Calculated properties

When a neutral As interstitial in lautite (CuAsS) (Pnma) (24-atom cell) is calculated with DFT (PBE), the density of states within about 0.4 eV of the Fermi level is 0.162 states/eV per atom.
We ran PBE+D4 on a neutral Mg vacancy in MgLuIn3Ga3 (P-4m2) (32-atom cell) and found that its density of states within about 0.4 eV of the Fermi level is 0.450 states/eV per atom.
When TaNbS2Te2 (P-6m2) is calculated with PBE+D3(BJ) (remark: doubtful), the density of states within about 0.4 eV of the Fermi level is 0.802 states/eV per atom.
When Te substituting for Sb (site 3 of 5) in In4GaSb5 (R3m) (5% Te) is calculated with DFT (PBEsol), the density of states within about 0.4 eV of the Fermi level is 0.094 states/eV per atom.